Simulation summary

Q: What does r2SCAN+rVV10 give for CrW3S8 [P-6m2] (for T = 600 K)?
A: The median speed (heat carriers along the best direction) is 2.7 km/s and the median lifetime (heat carriers along the best direction) is 31 ps.